First-principles data

## AlCuPt₂ (space group I4/mmm, No. 139)
SOGGA results
lowest optical phonon at the zone centre (negative if imaginary): 100.5 cm⁻¹

## NbTi₂Ge (space group P2₁/m, No. 11)
HSE12s results
calculated band gap: 0.00 eV

## CuNi₈Co₄(1 0 0) slab (space group C2/m, No. 12), film 11.6 angstroms in thickness
r2SCAN+rVV10 results
magnetic moment: 1.05 μB per atom

## Co₃U (space group C2/m, No. 12), Ni-on-Co substitution (Ni_{Co}) (site 1 of 3), 1 out of 27
DFT-HSE06 results
density of states within about 0.4 eV of the Fermi level: 0.732 states/eV per atom